Relaxed structures from a DFT study of these cases:
- an As dangling bond (backed by three Ga) with added F near the interface of HfO2 on GaAs(110)
- an As dangling bond (backed by three Ga) near the interface of HfO2 on GaAs(110)

They can include metastable forms and reference structures, such as a clean host or a free molecule. Learned potentials proposed many of the starting structures, and made any amorphous part.

A periodic cell (As48FGa48H4Hf39O78, charge +1), relaxed in r2SCAN:
218
Lattice="11.3358 0 0 0 12.0234 0 -0.0142 0.5917 27.5038" pbc="T T T"
Ga 8.201 2.273 0.09
As 1.253 0.112 0.299
As 6.893 4.372 0.277
Ga 2.834 2.05 0.431
As 1.33 4.039 0.434
Ga 8.696 10.376 0.474
Ga 8.498 6.159 0.616
As 7.344 8.32 0.641
Ga 2.656 10.155 0.562
As 1.293 8.082 0.714
Ga 2.625 6.032 0.792
Ga 5.848 0.192 2.183
As 9.814 2.178 2.191
Ga 0.02 0.238 2.393
As 4.308 2.124 2.413
Ga 11.314 4.084 2.45
Ga 5.661 4.181 2.396
As 4.313 10.246 2.358
As 9.95 6.133 2.548
As 4.331 6.217 2.486
Ga 5.706 8.248 2.483
As 9.967 10.255 2.549
Ga 11.241 8.193 2.673
As 7.092 0.171 4.341
Ga 8.505 2.181 4.285
Ga 2.828 10.227 4.349
As 1.44 0.229 4.418
Ga 2.947 2.167 4.446
As 1.499 4.168 4.388
As 7.087 4.168 4.404
Ga 2.879 6.2 4.464
Ga 8.487 6.168 4.492
As 1.458 8.198 4.522
As 7.112 8.203 4.482
Ga 8.504 10.222 4.491
As 9.987 2.214 6.285
Ga 5.588 12.122 6.26
Ga 0.086 4.22 6.373
Ga 5.719 4.181 6.428
Ga 5.67 8.193 6.443
As 4.181 10.145 6.389
Ga 0.058 0.199 6.457
As 4.309 2.168 6.491
As 4.286 6.174 6.477
As 9.954 6.21 6.452
Ga 0.044 8.204 6.511
As 9.974 10.217 6.465
Ga 8.846 2.704 8.35
As 1.484 4.198 8.383
As 7.108 4.379 8.443
As 6.783 11.678 8.377
As 1.435 0.185 8.49
Ga 2.864 2.169 8.473
Ga 2.89 6.197 8.498
Ga 8.552 6.328 8.46
As 1.443 8.17 8.512
As 7.062 8.277 8.473
Ga 8.675 10.132 8.52
Ga 2.818 10.19 8.451
F 7.395 1.423 8.609
As 10.065 2.268 10.385
Ga 0.137 4.265 10.403
As 4.269 2.136 10.469
Ga 5.665 4.172 10.451
As 4.268 6.183 10.532
As 9.95 6.212 10.462
Ga 5.639 8.211 10.49
As 4.085 10.113 10.539
Ga 5.524 12.048 10.467
Ga 0.067 12.228 10.545
Ga 0.087 8.157 10.559
As 10.036 10.182 10.551
Ga 8.491 2.298 12.236
As 7.281 12.19 12.175
As 1.563 4.188 12.365
As 7.039 4.209 12.445
Ga 8.398 6.226 12.367
As 7.034 8.237 12.468
Ga 8.568 10.133 12.519
Ga 2.936 2.133 12.585
As 1.442 8.093 12.616
Ga 2.675 10.189 12.578
Ga 2.999 6.154 12.687
As 1.365 12.25 12.662
Ga 5.692 12.122 13.937
As 9.998 2.34 14.194
Ga 11.325 4.493 14.16
As 9.663 6.229 14.418
Ga 11.153 8.182 14.44
As 4.18 10.245 14.415
Ga 5.7 4.171 14.54
Ga 5.664 8.259 14.53
As 4.355 2.075 14.567
Ga 11.105 12.24 14.647
As 9.788 10.197 14.684
As 4.322 6.197 14.771
H 8.943 2.425 15.275
O 1.163 5.064 15.43
O 6.508 11.695 15.585
H 6.625 8.5 15.733
O 7.025 4.133 15.956
O 0.394 8.024 16.322
O 0.074 0.736 16.515
Hf 4.367 11.941 16.629
Hf 8.325 5.63 16.748
Hf 1.554 6.26 16.841
O 8.66 7.899 17.216
O 9.061 3.832 17.313
Hf 10.238 9.073 17.345
O 6.524 6.312 17.431
Hf 7.238 11.625 17.381
O 3.076 1.205 17.464
O 5.851 1.205 17.464
O 2.733 10.765 17.48
Hf 6.922 2.877 17.623
O 3.228 7.5 17.631
O 8.527 1.325 17.688
Hf 10.386 2.349 17.662
O 2.882 4.929 17.715
O 5.088 3.794 17.847
O 5.375 10.523 17.77
O 8.981 10.67 17.815
O 0.215 5.535 18.046
Hf 4.633 5.954 18.016
Hf 1.291 12.202 18.063
O 1.078 2.476 18.208
Hf 3.207 3.032 18.387
Hf 3.702 9.305 18.479
O 0.07 10.43 18.677
O 8.709 5.964 18.754
Hf 7.415 7.586 18.936
O 10.807 0.944 19.139
O 10.63 7.949 19.058
O 5.274 7.774 19.232
O 7.246 11.807 19.488
Hf 10.542 5.943 19.65
Hf 9.319 11.705 19.61
O 7.155 3.232 19.658
O 10.416 3.47 19.679
O 2.153 9.077 19.863
O 7.699 9.292 19.885
O 1.93 0.681 19.986
O 4.342 2.148 20.039
O 4.915 5.239 19.98
O 2.251 3.756 20.056
O 4.202 10.38 20.217
Hf 0.719 2.417 20.445
Hf 0.164 9.166 20.377
Hf 6.276 10.491 20.648
O 7.246 6.834 20.831
Hf 8.774 3.401 20.934
O 8.926 1.26 20.979
Hf 5.527 3.459 20.967
O 0.669 6.394 21.042
O 10.132 10.612 21.091
Hf 3.49 0.593 21.242
O 9.406 5.291 21.234
Hf 5.255 6.802 21.267
O 3.284 7.073 21.45
Hf 2.264 5.17 21.559
O 5.424 12.113 21.616
O 10.043 8.044 21.684
Hf 3.124 9.17 21.741
O 5.291 8.833 21.878
O 0.16 1.285 22.092
O 0.887 3.703 22.119
O 7.214 4.344 22.118
O 4.106 4.287 22.244
O 1.139 8.927 22.237
O 7.533 10.86 22.342
O 2.89 1.873 22.584
Hf 8.177 6.268 22.582
O 3.055 11.065 22.573
O 5.93 2.321 22.711
Hf 9.193 9.58 22.741
Hf 9.662 0.899 22.87
O 9.319 2.997 22.86
Hf 0.2 7.252 23.063
O 5.868 6.509 23.186
O 7.741 8.27 23.341
O 1.776 5.895 23.382
Hf 6.257 12.275 23.409
O 9.992 6.056 23.619
Hf 0.94 2.422 23.752
O 10.029 11.145 23.804
Hf 5.803 8.656 23.915
O 3.534 8.815 23.935
Hf 4.22 3.046 23.961
Hf 7.588 3.187 24.005
O 7.907 1.142 24.056
O 10.251 8.603 24.184
O 5.534 10.607 24.308
O 4.588 0.963 24.495
O 7.809 5.328 24.483
O 10.707 1.453 24.621
Hf 3.41 11.395 24.56
O 1.715 12.45 24.672
O 2.423 3.216 24.844
O 4.001 5.049 24.783
O 0.18 4.225 24.899
O 5.914 3.536 25.02
Hf 5.812 5.69 25.193
O 0.881 7.279 25.17
Hf 2.03 5.255 25.286
O 0.96 9.877 25.329
Hf 9.812 5.09 25.375
Hf 11.299 11.674 25.396
O 5.683 7.628 25.568
Hf 2.554 8.54 25.656
O 8.811 3.373 25.787
Hf 10.733 8.577 26.084
O 3.417 10.315 26.311
O 3.112 6.773 26.423
O 9.739 6.784 26.569
O 10.011 10.435 26.606
H 3.891 2.622 26.798
H 6.424 8.88 26.952
As 7.035 0.703 27.492

A periodic cell (As48FGa48H4Hf39O78, charge +1), relaxed in r2SCAN:
218
Lattice="11.3358 0 0 0 12.0234 0 -0.0142 0.5917 27.5038" pbc="T T T"
Ga 8.216 2.267 0.079
As 1.277 0.103 0.299
As 6.918 4.375 0.269
Ga 2.853 2.04 0.386
As 1.364 4.036 0.434
Ga 8.714 10.367 0.465
Ga 8.52 6.166 0.615
As 7.352 8.318 0.643
Ga 2.68 10.146 0.561
As 1.327 8.072 0.706
Ga 2.66 6.027 0.784
Ga 5.875 0.163 2.152
As 9.845 2.177 2.168
Ga 0.039 0.229 2.389
As 4.348 2.122 2.359
Ga 11.326 4.091 2.434
Ga 5.69 4.195 2.381
As 4.329 10.238 2.363
As 4.342 6.214 2.499
As 9.985 6.151 2.538
Ga 5.727 8.242 2.497
As 10.017 10.228 2.519
Ga 11.306 8.191 2.673
As 7.205 0.115 4.244
Ga 2.854 2.166 4.298
Ga 8.564 2.156 4.271
As 1.432 0.199 4.439
As 1.461 4.176 4.408
As 7.154 4.172 4.36
Ga 2.891 10.238 4.39
Ga 2.875 6.198 4.473
Ga 8.529 6.185 4.483
As 7.122 8.196 4.498
Ga 8.584 10.167 4.466
As 1.481 8.213 4.559
As 4.652 2.171 5.951
Ga 5.867 12.078 6.247
As 9.916 2.185 6.343
Ga 0.015 4.166 6.396
Ga 5.802 4.296 6.394
As 4.258 10.239 6.426
Ga 0.007 0.204 6.467
As 4.276 6.202 6.486
As 9.944 6.185 6.477
Ga 0.032 8.197 6.539
Ga 5.679 8.226 6.48
As 9.955 10.199 6.498
F 3.863 1.837 7.619
As 7.089 0.181 8.365
Ga 8.508 2.187 8.365
As 1.41 4.24 8.413
As 7.072 4.177 8.471
Ga 2.882 6.211 8.525
Ga 8.497 6.196 8.47
As 1.454 8.201 8.52
As 7.083 8.213 8.482
Ga 2.845 10.238 8.472
Ga 8.528 10.201 8.509
As 1.301 12.151 8.57
Ga 2.502 2.172 8.982
As 9.945 2.213 10.356
Ga 0.009 4.231 10.413
Ga 5.633 12.197 10.356
Ga 5.593 4.202 10.471
As 9.898 6.201 10.473
Ga 0.045 8.158 10.544
Ga 5.638 8.25 10.473
As 9.936 10.141 10.546
As 4.18 10.226 10.497
As 4.243 6.229 10.552
Ga 11.267 12.182 10.627
As 4.214 2.171 10.665
As 7.243 12.199 12.213
Ga 8.464 2.289 12.273
As 1.488 4.183 12.364
Ga 8.353 6.232 12.384
As 7.005 4.207 12.453
As 6.984 8.236 12.485
Ga 8.519 10.125 12.537
Ga 2.708 10.224 12.53
As 1.432 8.128 12.585
Ga 2.86 2.15 12.731
Ga 2.94 6.155 12.682
As 1.326 12.239 12.687
Ga 5.647 12.125 13.956
As 9.98 2.342 14.22
Ga 11.281 4.505 14.174
As 9.644 6.257 14.421
Ga 11.152 8.206 14.432
As 4.136 10.247 14.43
Ga 5.612 8.257 14.538
Ga 5.675 4.183 14.553
As 4.335 2.085 14.653
As 9.754 10.194 14.697
Ga 11.08 12.228 14.663
As 4.268 6.195 14.77
H 8.919 2.411 15.295
O 1.138 5.056 15.433
O 6.482 11.694 15.599
H 6.572 8.482 15.746
O 7.013 4.141 15.959
O 0.392 8.027 16.315
O 0.07 0.727 16.523
Hf 4.365 11.937 16.649
Hf 8.318 5.632 16.748
Hf 1.556 6.26 16.831
O 8.653 7.905 17.219
O 9.056 3.834 17.313
Hf 10.235 9.073 17.343
O 6.518 6.315 17.436
Hf 7.238 11.628 17.387
O 3.075 1.191 17.497
O 5.852 1.204 17.485
O 2.728 10.757 17.491
Hf 6.921 2.879 17.625
O 3.228 7.497 17.638
O 8.526 1.326 17.684
Hf 10.384 2.348 17.659
O 2.882 4.926 17.709
O 5.378 10.519 17.79
O 8.982 10.671 17.821
O 5.089 3.796 17.86
O 0.223 5.54 18.048
Hf 4.629 5.952 18.023
Hf 1.287 12.196 18.072
O 1.076 2.475 18.208
Hf 3.205 3.031 18.386
Hf 3.701 9.301 18.486
O 0.069 10.428 18.682
O 8.708 5.967 18.753
Hf 7.415 7.589 18.936
O 10.803 0.945 19.141
O 10.628 7.949 19.057
O 5.274 7.776 19.24
O 7.25 11.809 19.493
Hf 10.543 5.944 19.647
Hf 9.321 11.702 19.615
O 7.157 3.232 19.66
O 10.415 3.472 19.677
O 2.153 9.072 19.868
O 7.7 9.293 19.89
O 1.922 0.677 19.998
O 4.339 2.148 20.044
O 4.909 5.241 19.987
O 2.251 3.756 20.054
O 4.196 10.383 20.226
Hf 0.718 2.418 20.443
Hf 0.166 9.162 20.378
Hf 6.274 10.492 20.645
O 7.249 6.833 20.831
Hf 8.776 3.401 20.934
O 8.928 1.261 20.983
Hf 5.527 3.459 20.966
O 0.672 6.397 21.041
O 10.136 10.61 21.095
Hf 3.49 0.592 21.243
O 9.41 5.291 21.234
Hf 5.258 6.806 21.268
O 3.287 7.074 21.455
Hf 2.268 5.171 21.555
O 5.426 12.114 21.617
O 10.045 8.042 21.686
Hf 3.126 9.171 21.746
O 5.296 8.836 21.878
O 0.162 1.287 22.094
O 0.89 3.704 22.117
O 7.217 4.345 22.119
O 4.106 4.283 22.244
O 1.14 8.928 22.241
O 7.536 10.858 22.342
O 2.893 1.87 22.59
Hf 8.182 6.269 22.579
O 3.058 11.064 22.58
O 5.934 2.322 22.711
Hf 9.198 9.581 22.742
Hf 9.665 0.901 22.872
O 9.325 2.999 22.861
Hf 0.206 7.251 23.06
O 5.872 6.511 23.187
O 7.749 8.27 23.342
O 1.78 5.893 23.378
Hf 6.263 12.276 23.407
O 9.997 6.058 23.618
Hf 0.944 2.424 23.749
O 10.036 11.145 23.805
Hf 5.812 8.66 23.914
O 3.545 8.811 23.933
Hf 4.224 3.045 23.962
Hf 7.59 3.189 24
O 7.912 1.144 24.055
O 10.261 8.603 24.185
O 5.54 10.609 24.309
O 4.596 0.965 24.497
O 7.813 5.329 24.481
O 10.714 1.453 24.624
Hf 3.418 11.397 24.562
O 1.723 12.454 24.675
O 2.426 3.219 24.842
O 4.007 5.048 24.777
O 0.185 4.228 24.903
O 5.92 3.54 25.022
Hf 5.816 5.694 25.187
O 0.898 7.279 25.169
Hf 2.037 5.257 25.281
O 0.978 9.878 25.329
Hf 9.815 5.091 25.371
Hf 11.309 11.673 25.391
O 5.694 7.632 25.568
Hf 2.573 8.538 25.655
O 8.818 3.372 25.782
Hf 10.752 8.574 26.08
O 3.438 10.312 26.31
O 3.135 6.768 26.416
O 9.756 6.783 26.568
O 10.027 10.429 26.602
H 3.912 2.606 26.756
H 6.425 8.875 26.96
As 7.058 0.694 27.465

A periodic cell (As48FGa48H4Hf39O78, charge +1), relaxed in r2SCAN:
218
Lattice="11.3358 0 0 0 12.0234 0 -0.0142 0.5917 27.5038" pbc="T T T"
Ga 8.206 2.27 0.076
As 1.266 0.101 0.307
As 6.905 4.373 0.271
Ga 2.82 2.042 0.423
As 1.353 4.038 0.451
Ga 8.703 10.366 0.46
Ga 8.52 6.152 0.616
As 7.354 8.307 0.638
Ga 2.669 10.141 0.559
As 1.301 8.078 0.71
Ga 2.642 6.038 0.788
Ga 5.884 0.139 2.175
As 9.816 2.173 2.195
Ga 0.001 0.22 2.377
As 4.379 2.126 2.408
Ga 11.304 4.084 2.439
Ga 5.701 4.221 2.402
As 4.324 10.232 2.353
As 4.336 6.223 2.488
Ga 5.728 8.243 2.491
As 9.965 10.237 2.542
As 9.969 6.146 2.554
Ga 11.274 8.199 2.68
Ga 2.7 2.152 4.106
As 7.114 0.154 4.315
Ga 8.529 2.158 4.307
As 1.416 0.158 4.446
As 1.464 4.196 4.442
As 7.117 4.169 4.392
Ga 2.903 10.208 4.385
Ga 2.894 6.221 4.474
Ga 8.502 6.176 4.498
As 1.47 8.208 4.543
As 7.113 8.2 4.494
Ga 8.525 10.203 4.502
As 9.914 2.183 6.35
Ga 5.741 12.094 6.319
Ga -0.004 4.176 6.429
Ga 5.734 4.294 6.396
As 4.242 10.188 6.429
Ga 11.326 0.193 6.486
As 4.27 6.227 6.489
As 9.946 6.2 6.463
Ga 0.044 8.194 6.535
Ga 5.695 8.216 6.487
As 9.957 10.184 6.486
As 4.418 2.182 6.696
F 5.46 2.148 8.206
Ga 8.491 2.183 8.372
As 1.411 4.227 8.411
As 7.143 12.132 8.372
As 7.115 4.232 8.454
Ga 2.87 6.199 8.524
Ga 8.532 6.216 8.474
As 1.449 8.188 8.525
As 7.1 8.207 8.485
Ga 2.837 10.215 8.47
Ga 8.572 10.164 8.515
As 1.363 12.176 8.515
Ga 2.698 2.176 8.572
As 9.959 2.208 10.345
Ga 0.028 4.214 10.409
Ga 5.663 12.194 10.352
Ga 5.614 4.175 10.45
As 4.257 6.211 10.541
As 9.922 6.196 10.477
Ga 5.64 8.238 10.468
As 9.991 10.149 10.534
As 4.194 10.221 10.486
As 4.185 2.155 10.554
Ga 0.062 8.149 10.557
Ga 11.323 12.207 10.583
As 7.265 12.19 12.217
Ga 8.48 2.284 12.266
As 1.498 4.181 12.357
As 7.017 4.2 12.443
Ga 8.363 6.224 12.375
As 7.006 8.238 12.47
Ga 8.549 10.126 12.516
Ga 2.724 10.218 12.514
Ga 2.864 2.14 12.643
As 1.454 8.121 12.59
Ga 2.958 6.146 12.673
As 1.341 12.231 12.666
Ga 5.657 12.114 13.942
As 9.995 2.341 14.216
Ga 11.294 4.506 14.168
As 9.651 6.255 14.417
Ga 11.163 8.203 14.426
As 4.146 10.239 14.422
Ga 5.684 4.172 14.534
Ga 5.633 8.255 14.525
As 4.332 2.077 14.591
Ga 11.095 12.227 14.645
As 9.769 10.193 14.69
As 4.289 6.191 14.765
H 8.932 2.4 15.292
O 1.147 5.061 15.43
O 6.481 11.694 15.597
H 6.588 8.485 15.738
O 7.017 4.138 15.955
O 0.397 8.027 16.316
O 0.072 0.728 16.518
Hf 4.367 11.941 16.629
Hf 8.321 5.629 16.738
Hf 1.557 6.264 16.827
O 8.656 7.908 17.215
O 9.059 3.834 17.31
Hf 10.237 9.077 17.333
O 6.523 6.316 17.433
Hf 7.235 11.629 17.382
O 3.078 1.202 17.475
O 5.852 1.208 17.474
O 2.73 10.764 17.483
Hf 10.386 2.347 17.645
Hf 6.922 2.88 17.618
O 3.231 7.503 17.631
O 8.529 1.326 17.686
O 2.883 4.93 17.708
O 5.376 10.524 17.785
O 8.979 10.671 17.816
O 5.09 3.797 17.856
O 0.227 5.542 18.047
Hf 4.63 5.957 18.009
Hf 1.292 12.204 18.061
O 1.078 2.479 18.203
Hf 3.205 3.035 18.38
Hf 3.701 9.309 18.476
O 8.711 5.968 18.747
O 0.066 10.435 18.678
Hf 7.419 7.59 18.927
O 10.807 0.952 19.136
O 10.63 7.952 19.053
O 5.274 7.779 19.235
O 7.252 11.812 19.491
Hf 10.543 5.946 19.641
Hf 9.325 11.708 19.603
O 7.157 3.235 19.656
O 10.418 3.477 19.677
O 2.151 9.077 19.862
O 7.696 9.293 19.888
O 1.925 0.683 19.99
O 4.339 2.15 20.043
O 4.906 5.243 19.982
O 2.25 3.758 20.052
O 4.193 10.389 20.22
Hf 0.717 2.421 20.438
Hf 0.163 9.169 20.37
Hf 6.273 10.496 20.637
O 7.248 6.834 20.825
Hf 8.777 3.403 20.927
O 8.93 1.265 20.979
Hf 5.526 3.464 20.957
O 0.669 6.393 21.044
O 10.131 10.614 21.089
Hf 3.49 0.592 21.238
O 9.408 5.294 21.23
Hf 5.257 6.813 21.254
O 3.285 7.076 21.453
Hf 2.268 5.171 21.552
O 5.425 12.117 21.615
O 10.041 8.044 21.681
Hf 3.121 9.173 21.738
O 5.29 8.841 21.875
O 0.165 1.287 22.092
O 0.898 3.701 22.122
O 7.215 4.346 22.114
O 4.104 4.28 22.242
O 1.136 8.93 22.236
O 7.532 10.859 22.34
O 2.894 1.867 22.594
Hf 8.18 6.27 22.571
O 3.057 11.066 22.576
O 5.935 2.323 22.709
Hf 9.193 9.583 22.733
Hf 9.667 0.906 22.865
O 9.322 3.002 22.858
Hf 0.203 7.252 23.053
O 5.868 6.513 23.179
O 7.744 8.271 23.338
O 1.78 5.895 23.38
Hf 6.263 12.276 23.404
O 9.996 6.056 23.613
Hf 0.954 2.417 23.75
O 10.035 11.147 23.799
Hf 5.808 8.66 23.907
O 3.537 8.816 23.933
Hf 4.223 3.045 23.954
Hf 7.584 3.189 23.992
O 7.912 1.144 24.053
O 10.251 8.604 24.181
O 5.538 10.609 24.308
O 4.597 0.965 24.499
O 7.81 5.327 24.475
O 10.716 1.455 24.621
Hf 3.42 11.396 24.557
O 1.721 12.447 24.677
O 4.003 5.05 24.774
O 2.433 3.209 24.86
O 0.189 4.227 24.908
O 5.916 3.54 25.02
Hf 5.814 5.695 25.175
O 0.886 7.278 25.168
Hf 2.035 5.256 25.278
O 0.965 9.873 25.329
Hf 9.813 5.088 25.363
Hf 11.301 11.671 25.384
O 5.683 7.631 25.562
Hf 2.561 8.539 25.649
O 8.813 3.372 25.783
Hf 10.74 8.572 26.075
O 3.424 10.312 26.309
O 3.116 6.769 26.421
O 9.751 6.773 26.566
O 10.019 10.433 26.602
H 3.932 2.611 26.846
H 6.432 8.848 26.951
As 7.046 0.697 27.476

A periodic cell (As48FGa48H4Hf39O78, charge +1), relaxed in r2SCAN:
218
Lattice="11.3358 0 0 0 12.0234 0 -0.0142 0.5917 27.5038" pbc="T T T"
Ga 8.222 2.27 0.077
As 1.273 0.111 0.291
As 6.917 4.373 0.279
Ga 2.846 2.057 0.42
As 1.347 4.047 0.424
Ga 8.709 10.377 0.459
Ga 8.523 6.161 0.623
As 7.362 8.319 0.64
Ga 2.667 10.149 0.564
As 1.31 8.077 0.711
Ga 2.65 6.032 0.788
Ga 5.847 0.189 2.076
As 9.85 2.185 2.159
Ga 0.046 0.236 2.383
As 4.32 2.123 2.396
Ga 0.004 4.093 2.442
Ga 5.68 4.178 2.396
As 4.33 10.243 2.351
As 4.348 6.215 2.487
Ga 5.723 8.245 2.479
As 9.996 10.252 2.527
As 9.975 6.141 2.557
Ga 11.279 8.199 2.683
As 7.136 0.171 4.174
Ga 8.548 2.179 4.246
As 1.469 0.216 4.408
Ga 2.958 2.162 4.438
As 1.512 4.166 4.388
As 7.1 4.152 4.406
Ga 2.898 10.241 4.389
Ga 2.895 6.198 4.468
Ga 8.496 6.157 4.491
As 1.491 8.214 4.545
As 7.125 8.197 4.479
Ga 8.522 10.211 4.452
Ga 5.718 0.166 6.119
As 10.004 2.215 6.262
Ga 0.067 0.204 6.427
Ga 0.085 4.216 6.368
Ga 5.708 4.167 6.425
As 4.293 10.216 6.427
As 4.322 2.152 6.479
As 4.303 6.183 6.479
As 9.946 6.189 6.465
Ga 0.042 8.191 6.518
Ga 5.696 8.203 6.454
As 9.966 10.222 6.452
As 7.483 12.156 7.884
Ga 8.646 2.274 8.292
As 1.484 4.187 8.376
Ga 2.849 10.234 8.442
As 1.415 0.186 8.49
Ga 2.864 2.152 8.476
As 7.085 4.157 8.452
Ga 2.885 6.194 8.486
Ga 8.519 6.169 8.469
As 1.466 8.194 8.504
As 7.082 8.184 8.48
Ga 8.632 10.069 8.523
F 5.947 0.377 8.973
As 9.995 2.209 10.33
Ga 0.084 4.204 10.366
Ga 5.63 4.171 10.47
As 4.254 6.201 10.525
As 9.944 6.172 10.452
Ga 0.079 8.135 10.538
Ga 5.646 8.223 10.484
As 4.093 10.136 10.546
As 10.025 10.156 10.537
As 4.108 2.242 10.592
Ga 0.038 12.216 10.555
Ga 5.317 12.193 10.799
Ga 8.493 2.303 12.233
As 7.292 12.187 12.186
As 1.467 4.21 12.374
Ga 8.39 6.212 12.357
As 7.024 4.202 12.45
As 7.019 8.22 12.468
Ga 8.563 10.098 12.509
As 1.42 8.091 12.61
Ga 2.66 10.184 12.585
Ga 2.813 2.185 12.694
Ga 2.967 6.146 12.672
As 1.329 12.239 12.682
Ga 5.693 12.119 13.96
As 9.974 2.346 14.206
Ga 11.266 4.522 14.183
As 9.622 6.259 14.429
Ga 11.138 8.192 14.443
As 4.172 10.242 14.42
Ga 5.686 4.174 14.548
Ga 5.643 8.246 14.527
As 4.348 2.072 14.588
As 9.753 10.195 14.69
Ga 11.072 12.236 14.657
As 4.29 6.19 14.76
H 8.887 2.417 15.255
O 1.136 5.061 15.437
O 6.503 11.696 15.598
H 6.608 8.476 15.729
O 7.014 4.135 15.96
O 0.386 8.026 16.32
O 0.065 0.732 16.519
Hf 4.365 11.939 16.642
Hf 8.313 5.632 16.753
Hf 1.552 6.26 16.838
O 8.651 7.907 17.225
O 9.056 3.833 17.312
O 6.516 6.314 17.436
Hf 10.233 9.075 17.35
Hf 7.237 11.627 17.395
O 3.071 1.203 17.471
O 5.848 1.205 17.477
O 2.733 10.763 17.487
Hf 6.92 2.877 17.628
O 3.227 7.499 17.633
O 8.523 1.327 17.692
Hf 10.383 2.352 17.665
O 2.881 4.927 17.709
O 5.377 10.521 17.78
O 8.983 10.676 17.821
O 5.086 3.796 17.855
Hf 4.628 5.953 18.026
O 0.219 5.54 18.053
Hf 1.287 12.201 18.067
O 1.075 2.477 18.207
Hf 3.205 3.031 18.387
Hf 3.703 9.303 18.485
O 0.072 10.431 18.68
O 8.706 5.968 18.756
Hf 7.41 7.59 18.941
O 10.806 0.946 19.142
O 10.629 7.953 19.06
O 5.271 7.776 19.239
O 7.247 11.809 19.496
Hf 9.321 11.707 19.618
O 7.155 3.234 19.66
O 10.415 3.472 19.678
Hf 10.541 5.948 19.653
O 2.155 9.077 19.866
O 7.7 9.295 19.888
O 1.93 0.683 19.988
O 4.342 2.149 20.041
O 4.913 5.241 19.985
O 2.252 3.758 20.054
O 4.202 10.382 20.224
Hf 0.72 2.419 20.445
Hf 0.167 9.167 20.38
Hf 6.277 10.491 20.655
O 7.246 6.836 20.835
Hf 8.776 3.404 20.936
O 8.928 1.263 20.982
Hf 5.527 3.459 20.969
O 0.672 6.399 21.042
O 10.137 10.614 21.095
Hf 3.491 0.595 21.244
O 9.409 5.294 21.236
Hf 5.256 6.8 21.276
O 3.286 7.076 21.452
Hf 2.266 5.173 21.557
O 5.426 12.116 21.621
O 10.047 8.046 21.685
Hf 3.128 9.172 21.746
O 5.296 8.834 21.88
O 0.165 1.288 22.092
O 0.889 3.707 22.117
O 7.217 4.348 22.12
O 4.109 4.291 22.244
O 1.142 8.93 22.24
O 7.536 10.86 22.346
O 2.895 1.877 22.585
Hf 8.181 6.272 22.585
O 3.058 11.067 22.578
O 5.933 2.325 22.711
Hf 9.199 9.583 22.745
Hf 9.668 0.903 22.873
O 9.326 3.002 22.859
Hf 0.207 7.255 23.064
O 5.873 6.512 23.192
O 7.748 8.272 23.345
O 1.782 5.896 23.38
Hf 6.262 12.279 23.413
O 9.998 6.06 23.618
Hf 0.945 2.427 23.751
O 10.035 11.148 23.805
Hf 5.809 8.659 23.918
O 3.543 8.812 23.934
O 7.914 1.148 24.05
Hf 4.227 3.05 23.963
Hf 7.595 3.193 24.003
O 10.26 8.605 24.186
O 5.537 10.61 24.308
O 4.593 0.967 24.497
O 7.815 5.333 24.485
O 10.714 1.456 24.621
Hf 3.416 11.398 24.563
O 1.723 12.457 24.67
O 2.429 3.221 24.842
O 4.011 5.05 24.782
O 0.188 4.229 24.896
O 5.923 3.54 25.023
Hf 5.82 5.693 25.199
O 0.894 7.281 25.169
Hf 2.04 5.259 25.285
O 0.975 9.881 25.327
Hf 9.822 5.095 25.374
Hf 11.31 11.676 25.394
O 5.692 7.632 25.572
Hf 2.568 8.542 25.657
O 8.824 3.376 25.777
Hf 10.748 8.578 26.084
O 3.432 10.315 26.311
O 3.13 6.774 26.418
O 9.755 6.786 26.571
O 10.027 10.434 26.601
H 3.904 2.626 26.787
H 6.442 8.87 26.952
As 7.062 0.7 27.415
